Ti5Nb2In2B10 in P-6m2, ISPIN = 1 / DFT-PBE / formation energy: -0.84 eV per atom
YAs2P3 in P21/m / hybrid DFT (HSE06) / calculated band gap: 0.54 eV